Computed values

Compound & Symmetry & Case & Theory & Theoretical minimum direct band gap [eV] \\
\hline
CuAg3Cl4 & P-43m & - & B3LYP & 2.041 \\
AlCu2InO4 & P-3m1 & on the lattice of ScCu2InO4 & PBE & 0.947 \\